{"formula": "clean TiN(100) versus amorphous SiO2 with a surface OH density of 4.1 per nm²", "case": "initial uptake of dicarbonyl(methylcyclopentadienyl)(nitrosyl)molybdenum after the inhibitor acetylacetone (enol) (100 Pa; a full layer wherever it stays), precursor supplied at 10 Pa", "xc": "transition-state theory on optB88-vdW//r2SCAN+rVV10 (no better than guessing on published processes)", "remark": "r2SCAN+rVV10 missed its lab check on sticking probabilities; first steps on ideal surfaces, not a film's selectivity; one patch of a glass that a learned potential made; the limits are for a further step that takes 1 s or no time; the slab has a lower form; this approach missed its lab check on selectivity; uptake on TiN(100) may be too low", "lower end of the estimated range of log10 of the TiN(100) versus SiO2 uptake-rate ratio at 150 °C": -47.3, "lower end of the estimated range of log10 of the TiN(100) versus SiO2 uptake-rate ratio at 250 °C": -29.8, "lower end of the estimated range of log10 of the TiN(100) versus SiO2 uptake-rate ratio at 350 °C": -25.4, "upper end of the estimated range of log10 of the TiN(100)-to-SiO2 uptake rate ratio at 150 °C": -10.7, "upper end of the estimated range of log10 of the TiN(100)-to-SiO2 uptake rate ratio at 250 °C": -9.1, "upper end of the estimated range of log10 of the TiN(100)-to-SiO2 uptake rate ratio at 350 °C": -8.0}